Task: estimate the DFT-r2SCAN result for Ga3Se2S [P3m1].
Answer: calculated minimum vertical band gap 1.526 eV

Task: estimate the DFT-r2SCAN result for CO2 [Pnma] (at 0.5 GPa).
Answer: average electron effective mass 0.75 m0

Task: estimate the DFT-r2SCAN result for intermetallic Mn3FePd4 [P2/m] (-1% biaxial strain in the (001) plane).
Answer: magnetization M 2.11 μB per atom

Task: estimate the DFT-HSE06 result for AgAlSeSO8 [C2/m] (C2/m order with 0% unlike pairs).
Answer: formation energy from the elements -1.42 eV/atom

Task: estimate the optB88-vdW result for intermetallic Ti12Cu3Ni [I4/mmm] (+1% uniaxial strain along [110]).
Answer: DOS near EF (about ±0.4 eV) 1.088 states/eV per atom

Q: What does PET-MAD-S 1.6 (machine-learned potential) give for Sr4GeS5 [I4/m]?
A: The average volume per atom is 26.3 Å³/atom.

Q: What does r2SCAN+D3(BJ) give for LaAlCl6 (lanthanum aluminum chloride) [C2]?
A: The formation energy from the elements is -2.24 eV/atom.

Task: estimate the PET-OMat-S (machine-learned potential) result for intermetallic Cr2Ru [Fd-3m].
Answer: average volume per atom 12.3 Å³/atom

Q: What does DFT-r2SCAN give for intermetallic Ag3Cu4 [I4/mmm] (-1% biaxial strain in the (001) plane)?
A: The average volume per atom is 14.0 Å³/atom.

Task: estimate the DFT-PBEsol result for intermetallic MnFe3PtCo [Pmm2] (on the lattice of MnFe3PtPd).
Answer: magnetization M 2.13 μB per atom

Task: estimate the DFT-PBEsol result for spinel ZnGa2O4 (+1% biaxial strain in the (001) plane).
Answer: average electron effective mass 0.23 m0

Task: estimate the PBEsol+DMFT result for intermetallic Zr2Ta2NbCo [C2/m].
Answer: maximum long-time d-shell magnetic moment in the paramagnetic phase 0.163 μB, largest unscreened (instantaneous) d-shell local moment 1.751 μB and m*/m_band 1.114

Task: estimate the BEEF-vdW result for Sr3Ni2O5 (strontium nickel oxide) [Cmmm].
Answer: calculated energy band gap 0.00 eV

Task: estimate the PET-OMat-S (machine-learned potential) result for LaCu3P2 [P-3m1].
Answer: lowest zone-centre optic mode frequency (negative when imaginary) 86.78 cm^-1

Q: What does DFT-r2SCAN give for Zr4MoN4 (zirconium molybdenum nitride) [I4/m] (+0.75% biaxial strain in the (001) plane)?
A: The a-axis lattice constant is 7.124 angstrom, the c lattice constant is 4.578 angstrom, the volumetric mass density is 7.388 g cm⁻³, the ⟨dNN⟩ is 2.239 angstrom, the min. Zr–1NN distance is 2.236 angstrom and the maximum first-shell bond length around zirconium is 2.289 angstrom.

Task: estimate the DFT-r2SCAN result for SrTaNO2 [Ima2] (-1.5% biaxial strain in the (001) plane).
Answer: strain-induced change in total energy 8.722 meV atom⁻¹ and average in-plane stress (tensile positive) -6.873 GPa

Task: estimate the DFT-PBEsol result for Na2Cu2CrTe4 (sodium copper chromium telluride) [C2/m].
Answer: average volume per atom 23.5 Å³/atom

Task: estimate the mBEEF result for intermetallic Sr2PtAl [R3m] (+2.4% biaxial strain in the (0001) plane) (remark: doubtful).
Answer: strain-induced change in total energy 8.229 meV atom⁻¹

Q: What does DFT-HSE06 give for CsRbSnI6 (cesium rubidium tin iodide) [P4/nmm]?
A: The calculated energy band gap is 0.64 eV.

Q: What does r2SCAN+D3(BJ) give for TaHf2Se6 (tantalum hafnium selenide) [C2/m]?
A: The average volume per atom is 24.5 Å³/atom.

Q: What does DFT-HSE06 give for La6IrO12 (lanthanum iridium oxide) [R-3] (+1% biaxial strain in the (0001) plane) (remark: doubtful: the run may have ended in a false, metastable or unconverged electronic or spin state)?
A: The magnetization M is 0.05 μB per atom.

Q: What does MACE-MPA-0 (machine-learned potential) give for K2MnCl4Br2 [I4/mmm] (+1.2% uniaxial strain along [001])?
A: The strain-induced change in total energy is 0.156 meV atom⁻¹ and the stress along the uniaxial loading direction (positive for tension) is 0.144 GPa.

Task: estimate the DFT-r2SCAN result for Sr4BaO5 [I4/m].
Answer: average volume per atom 18.1 Å³/atom

Task: estimate the r2SCAN+D3(BJ) result for PtV2Se6 (platinum vanadium selenide) [C2/m] (spins alternating (010) planes).
Answer: average volume per atom 20.5 Å³/atom